{"compound": "EuGeN", "space_group": "P4/nmm, tetragonal", "method": "r2SCAN", "largest atomic moment [μB]": 6.52, "magnetisation [T]": 1.52, "size of the spin polarisation at Fermi level [%]": 73, "lead of parallel spins over the best other order [meV per magnetic atom]": 24}
{"compound": "RuZrCl₈", "space_group": "P1̄, triclinic", "method": "r²SCAN+rVV10", "formation energy [eV/atom]": -1.42}
{"compound": "ReNbSi", "space_group": "P6̄2m, hexagonal", "method": "r2SCAN", "shear modulus [GPa]": 133.9, "Young's modulus [GPa]": 343}
{"compound": "CoCa₂H₅", "space_group": "I4mm, tetragonal", "method": "DD-r²SCANH", "calculated band gap [eV]": 1.39}
{"compound": "GeI2", "space_group": "P63mc", "experimental value": "GeI2 (P-3m1): cohesive energy 2.31 eV per atom (heats of formation)", "method": "r²SCAN+rVV10", "density [g/cm³]": 5.08, "energy above competing phases [meV/atom]": -42, "cohesive energy [eV/atom]": 2.63}
{"compound": "Ag2PSe3", "space_group": "P312", "method": "r²SCAN+D4", "net magnetic moment [μB/atom]": 0.00}
{"compound": "Ca3SnS4", "space_group": "Pmn21", "method": "HSE06", "calculated least direct gap [eV]": 0.54}
{"compound": "HgTe", "space_group": "F-43m", "experimental value": "density 8120 kg/m³, or 8.12 g/cm³ (cubic), cohesive energy 1.65 eV per atom", "method": "PBE", "density [g/cm³]": 7.41, "energy above competing phases [meV/atom]": -175, "cohesive energy [eV/atom]": 1.47, "states at Fermi level [per eV per atom]": 0.01}
{"compound": "Si₃P₄S₁₂", "space_group": "I4̄3d, cubic", "method": "r²SCANh", "calculated least direct gap [eV]": 3.73, "density [g/cm³]": 1.97, "energy above competing phases [meV/atom]": 58}
{"compound": "Eu₂HF₃", "space_group": "Pn3̄m, cubic", "method": "r2SCAN", "formation energy [eV/atom]": -3.23}
{"compound": "Os₅WTa₂B₂", "space_group": "P4/mbm, tetragonal", "method": "PBE", "volume [Å³/atom]": 13.6}
{"compound": "ZnNi₂La", "space_group": "R3̄m, rhombohedral", "method": "r2SCAN", "volume [Å³/atom]": 16.2}